DFT results

* Ga₆PSb₅ (space group P3m1), neutral Sb monovacancy (site 2 of 5), 36-atom cell: r2SCAN average outward relaxation of the first-neighbor shell around the defect -0.534 Å, maximum atomic displacement in the host lattice 0.890 Å